| compound | space group | system | method | result |
|---|---|---|---|---|
| FeRh15O24 | R3 | - | r2SCAN+U | net spin moment 0.0 μB/atom |
| C20H56Br | Cmm2 | - | r2SCAN+rVV10 | volumetric mass density 0.79 g/cm³; energy above the convex hull of competing phases 50 meV atom⁻¹; cohesive energy 3.90 eV atom⁻¹; DOS at EF 0.03 per eV per atom |
| ZrCuSiAs-type LaZnAsO | P4/nmm | temperature: 300 | r²SCAN | largest principal value of the r2SCAN BTE lattice thermal conductivity tensor at room temperature 7.39 W/m-K; r2SCAN-BTE orientationally averaged lattice thermal conductivity at room temperature in the isotopically pure limit 6.00 W/m-K; four-phonon (4ph) share of scattering among the phonons responsible for heat transport at room temperature from the Peierls–Boltzmann equation in r2SCAN 6.6 %; thermal-conductivity-weighted median phonon mean free path at room temperature from r2SCAN BTE calculations 20.0 nm; phononic thermal conductivity κph parallel to the crystallographic a axis at room temperature from the BTE at the r2SCAN level 7.39 W/m-K; lattice thermal cond. κ_latt ∥ b (T = 300 K, r2SCAN, Boltzmann eq.) 7.39 W/m-K |
| Bi4MgO9 | P2/c | - | HSE06 | theoretical smallest direct band-gap energy Eg,dir 2.68 eV; volumetric mass density 8.34 g/cm³; energy above the convex hull of competing phases 86 meV atom⁻¹ |
| PbInTeI | R3m | start: r²SCAN | GW (G0W0 from r2SCAN) | theoretical band gap 1.0 eV |
| Ta2Zn3Al14Si | C2/m | - | r²SCAN | incompressibility 106 GPa |
| Co2Mn5O8 | P2_1 | - | r2SCAN+U | V/N 13 Å³/atom |
| Pt2ZrO6 | P42/mnm | - | HSE06 | theoretical band gap 2.1 eV |